[MACE-MPA-0 (machine-learned potential)] PtZn8 (I4/mmm), +2% biaxial strain in the (001) plane: energy relative to the unstrained cell = 3.626 meV/atom, mean in-plane stress, positive in tension = 1.910 GPa
[MACE-MPA-0 (machine-learned potential)] TiAu6Sn (C2/m), +2.25% biaxial strain in the (001) plane (remark: doubtful: it relaxed to a cell whose proportions differ from the given one's by over 8%): energy relative to the unstrained cell = 2.648 meV/atom, mean in-plane stress, positive in tension = 1.000 GPa
[PET-OMat-S (machine-learned potential)] MnSn2 (I4/mcm), +2.4% biaxial strain in the (110) plane: energy relative to the unstrained cell = 11.87 meV/atom, mean in-plane stress, positive in tension = 3.681 GPa
[MACE-MPA-0 (machine-learned potential)] L10 TiRh, shear strain of +1.5% between the [100] and [001] directions: energy relative to the unstrained cell = 0.501 meV/atom, shear stress = 0.717 GPa
[PET-MAD-S 1.6 (machine-learned potential)] orthorhombic Zr3NiO (Cmcm), uniaxially strained by -1% along [100]: energy relative to the unstrained cell = 0.950 meV/atom, uniaxial stress, positive in tension = -1.869 GPa
[MACE-MPA-0 (machine-learned potential)] orthorhombic Y4PtAl3 (Pmm2), -4.5% biaxial strain parallel to (010), zero out-of-plane strain: energy relative to the unstrained cell = 43.57 meV/atom, mean in-plane stress, positive in tension = -7.183 GPa
[DFT-LDA] cubic CaPb3 (Pm-3m), biaxial ε∥ = -1%, (001) plane: energy relative to the unstrained cell = 0.927 meV/atom, mean in-plane stress, positive in tension = -0.557 GPa
[MACE-MPA-0+D3(BJ) (machine-learned potential)] monoclinic Mg2CdSn3O6 (Cm), shear strain of +2.25% between the [100] and [010] directions: energy relative to the unstrained cell = 0.249 meV/atom, shear stress = 0.201 GPa
[MACE-MPA-0 (machine-learned potential)] tetragonal Fe3Pt2Pd3 (P-4m2), biaxial ε∥ = +1.5%, (001) plane: energy relative to the unstrained cell = 4.324 meV/atom, mean in-plane stress, positive in tension = 3.069 GPa
[rev-vdW-DF2] monoclinic Mo3S2Se4 (Cm), biaxial ε∥ = +0.75%, (001) plane: energy relative to the unstrained cell = 0.671 meV/atom, mean in-plane stress, positive in tension = 0.892 GPa
[SevenNet-0 (machine-learned potential)] rhombohedral TcCuF6 (R-3), biaxial ε∥ = -0.75%, (0001) plane: energy relative to the unstrained cell = 0.090 meV/atom, mean in-plane stress, positive in tension = -0.133 GPa
[r2SCAN meta-GGA] cubic SnHg3S4 (P-43m), +2% biaxial strain parallel to (001), zero out-of-plane strain: energy relative to the unstrained cell = 7.157 meV/atom, mean in-plane stress, positive in tension = 1.976 GPa
[MACE-MPA-0 (machine-learned potential)] tetragonal Ti2Mo2Ru (I4/mmm), uniaxially strained by -2.4% along [100]: energy relative to the unstrained cell = 10.03 meV/atom, uniaxial stress, positive in tension = -8.644 GPa
[r2SCAN meta-GGA] HT-TiPtGe, shear strain of +1.5% between the [001] and [100] directions: energy relative to the unstrained cell = 0.976 meV/atom, shear stress = 1.339 GPa
[PET-OMAD-S+D3(BJ) (machine-learned potential)] Ca2Al2Te5 (P-3m1), +1.6% biaxial strain in the (0001) plane, other dimensions held: energy relative to the unstrained cell = 4.067 meV/atom, mean in-plane stress, positive in tension = 1.284 GPa
[r2SCAN meta-GGA] tetragonal TaFeGa5 (P4/mmm), biaxial ε∥ = -1.5%, (001) plane: energy relative to the unstrained cell = 4.055 meV/atom, mean in-plane stress, positive in tension = -3.042 GPa
[GGA-PBEsol] tetragonal Hg2GeTe4 (I-4), biaxial ε∥ = -1%, (100) plane: energy relative to the unstrained cell = 0.818 meV/atom, mean in-plane stress, positive in tension = -0.398 GPa
[PET-OMAD-S (machine-learned potential)] tetragonal BaPtSi3 (I4mm), biaxial ε∥ = -4.5%, (001) plane: energy relative to the unstrained cell = 44.29 meV/atom, mean in-plane stress, positive in tension = -8.807 GPa
[GGA-PBEsol] hexagonal LaLi3Al2 (P6/mmm), uniaxially strained by +0.5% along [11-20]: energy relative to the unstrained cell = -0.317 meV/atom, uniaxial stress, positive in tension = -0.892 GPa
[MACE-MPA-0 (machine-learned potential)] tetragonal HfVO4 (I41md), uniaxially strained by +0.5% along [100]: energy relative to the unstrained cell = 0.296 meV/atom, uniaxial stress, positive in tension = 1.627 GPa
[rigid-ion Morse (force field)] orthorhombic strontium stannate (Imma), +2% biaxial strain parallel to (100), zero out-of-plane strain: energy relative to the unstrained cell = 11.31 meV/atom, mean in-plane stress, positive in tension = 6.429 GPa
[HSE06 hybrid DFT] orthorhombic SrPd2AsP3 (Imm2), biaxial ε∥ = +0.8%, (010) plane: energy relative to the unstrained cell = 1.589 meV/atom, mean in-plane stress, positive in tension = 1.545 GPa
[PET-OMat-S+D3(BJ) (machine-learned potential)] beta-gallium nitride, uniaxially strained by +1.6% along [110]: energy relative to the unstrained cell = 2.622 meV/atom, uniaxial stress, positive in tension = 4.483 GPa
[r2SCAN+D3(BJ)] hexagonal mercuric oxide, biaxial ε∥ = -1.5%, (10-10) plane: energy relative to the unstrained cell = 1.986 meV/atom, mean in-plane stress, positive in tension = -1.136 GPa